* Mg at the Σ9 (221)[1-10] symmetric tilt grain boundary in fcc Rh, substituting for Rh, 2.31 solute atoms per nm²: PBEsol + Landauer transport (remark: the same calculation in r2SCAN missed its lab check on pure metals' clean boundaries; may not be converged) ΔγGB (specific resistance change from the clean GB) 0.111 fΩ m², RA product 0.518 fΩ m², average reflection probability R 53.8 %, ballistic Landauer conductance per unit area 1.037 ×10¹⁵ S/m²